DFT (r2SCAN) run on Y5Co2Al2 (Pbam) finished: V/N = 23.0 Å³ per atom